Simulation summary

Calculations on trigonal BN2Sc (space group P3m1, No. 156) with DFT (PBE) yield a hole mass (harmonic mean over directions) of 0.683 m_e.
With HSEsol, we obtain for orthorhombic GeO6Si2 (space group C222, No. 21) (uniaxial strain ε = +0.5% along [010]) a theoretical smallest direct gap of 6.174 eV.
Calculations on monoclinic AgCrTe4Zr (space group P2/m, No. 10) with DFT (PBE) yield a theoretical band gap of 0.00 eV.
With DFT (PBEsol), we obtain for tetragonal CdCrO4 (space group I4_1/amd, No. 141) a hole mass (harmonic mean over directions) of 2.808 m_e.